| formula | space group | case | expt. | theory | calculated E_g [eV] |
|---|---|---|---|---|---|
| AsCd4P2Rb | R-3m | - | - | MS-PBEl | 0.00 |
| MgMoRu2 | P4/mmm | - | - | HSE | 0.00 |
| BeCd3Te4 | Cm | - | - | RS-DDH | 1.81 |
| TaNbCN | P-3m1 | on the lattice of TaMoCN | - | GAM | 0.00 |
| rocksalt indium(III) phosphide | Fm-3m | - | InP (F-43m): band gap = 1.35 eV (300 K) | HSE | 0.00 |
| KO2Tl | R-3m | - | - | GW (G₀W₀@r2SCAN) | 2.05 |
| AlMoNi2 | P4/mmm | on the lattice of MoRu2Al | - | vdW-DF-C09 | 0.00 |
| Ga2S5 | C2/m | - | - | r2SCAN+D3(BJ) | 1.65 |